Task: estimate the r2SCAN+rVV10 with HSE06 band edges result for the Zn<sub>i</sub> defect in Zn<sub>3</sub>CdSe<sub>4</sub> (space group P-4m2, No. 115) (under the most favorable growth conditions for the defect) (remark: further charges may be stable).
Answer: defect formation energy of the +2 charge state for E<sub>F</sub> at the valence band edge -0.61 eV, defect formation energy of the +1 charge state for E<sub>F</sub> at the valence band edge 1.18 eV and defect formation energy of the 0 charge state for E<sub>F</sub> at the valence band edge 2.86 eV

Q: What does r2SCAN+rVV10 with HSE06 band edges give for the Sr<sub>i</sub> defect in Mg<sub>2</sub>SrAs<sub>2</sub> (space group P-3m1, No. 164) (under the most favorable growth conditions for the defect) (remark: further charges may be stable)?
A: The defect formation energy of the +2 charge state for E<sub>F</sub> at the valence band edge is -0.28 eV, the defect formation energy of the +1 charge state for E<sub>F</sub> at the valence band edge is 1.55 eV and the defect formation energy of the 0 charge state for E<sub>F</sub> at the valence band edge is 3.47 eV.

Task: estimate the r2SCAN with HSE06 band edges result for Ga vacancy in Ga2SiSe (space group I-42d) (in the growth that favours it most).
Answer: defect formation energy of the +3 charge state for E<sub>F</sub> at the valence band edge 2.61 eV, defect formation energy of the +2 charge state for E<sub>F</sub> at the valence band edge 2.29 eV, defect formation energy of the +1 charge state for E<sub>F</sub> at the valence band edge 1.99 eV, defect formation energy of the -1 charge state for E<sub>F</sub> at the valence band edge 2.72 eV, defect formation energy of the -2 charge state for E<sub>F</sub> at the valence band edge 4.16 eV and defect formation energy of the -3 charge state for E<sub>F</sub> at the valence band edge 5.80 eV

Task: estimate the r2SCAN with HSE06 band edges result for Li on Cd's site in AgCd2GaS4 (space group Pmn21) (in the growth that favours it most).
Answer: defect formation energy of the +1 charge state for E<sub>F</sub> at the valence band edge 1.27 eV, defect formation energy of the 0 charge state for E<sub>F</sub> at the valence band edge 0.87 eV and defect formation energy of the -1 charge state for E<sub>F</sub> at the valence band edge 1.36 eV